Computed values

According to PBEsol on HSE06 geometries, Os in an interstitial position (Os$_\text{i}$) in Si-I (charge +1, spin 1/2, about D2d symmetry, nucleus: Si with 4 Si at 2.35 to 2.36 Å, 4.53 Å from the atom with the most spin, mean of 4 alike) (remark: sensitive to the k-mesh; the isotropic part lacks core polarization) has a Fermi-contact hyperfine coupling a for silicon-29 of -19.3 MHz and an anisotropic part b of the silicon-29 hyperfine interaction (where A∥ = a + 2b) of -1.61 MHz.
According to PBEsol on HSE06 geometries, Ga on Si's site in 4H-SiC [P63mc] (4H polytype, charge 0, spin 1/2, on the hexagonal site of Si, about C1 symmetry, nucleus: Si with 4 C at 1.85 to 1.89 Å, 1.85 Å from the atom with the most spin) (remark: the isotropic part lacks core polarization) has a Fermi-contact hyperfine coupling a for silicon-29 of 7.14 MHz and an anisotropic part b of the silicon-29 hyperfine interaction (where A∥ = a + 2b) of 0.20 MHz.
According to DD-PBE0 on HSE06 geometries, Se substituting for O (Se$_\text{O}$) in low quartz (O$_{2}$Si) (charge +1, spin 1/2, about C1 symmetry, nucleus: Si with 3 O at 1.58 to 1.59 Å and 1 Se at 2.28 Å, 2.28 Å from the atom with the most spin, mean of 2 alike) (remark: the isotropic part lacks core polarization) has a Fermi-contact hyperfine coupling a for silicon-29 of 24.0 MHz and an anisotropic part b of the silicon-29 hyperfine interaction (where A∥ = a + 2b) of 0.84 MHz.
According to HSE06, Pt in an interstitial position (Pt$_\text{i}$) in beta-N$_{4}$Si$_{3}$ [#176] (charge -1, spin 1/2, about C3h symmetry, nucleus: Si with 4 N at 1.73 to 1.74 Å, 6.06 Å from the atom with the most spin, mean of 6 alike) (remark: this charge is never the stable one; the isotropic part lacks core polarization) has a Fermi-contact hyperfine coupling a for silicon-29 of -1.36 MHz and an anisotropic part b of the silicon-29 hyperfine interaction (where A∥ = a + 2b) of -0.05 MHz.